Q: What does DFT (r2SCAN) give for an InGa7As8(110) slab (F-43m) (Ga4As4-terminated, with InGa3As4 beneath and, on the other side, InGa3As4-terminated, with Ga4As4 beneath)?
A: The mean surface energy is 0.67 J/m² and the mean tensile surface stress averaged over directions is 0.6 N/m.

Q: What does DFT (r2SCAN) give for an indium oxyfluoride(111) slab (Fddd) (terminated by half a layer of F, with In beneath, from the bulk band edges)?
A: The electron affinity is 6.42 eV.